DFT results

- YAlO3 (R3c), on the lattice of BiAlO3: r2SCAN meta-GGA computed E_gap 5.79 eV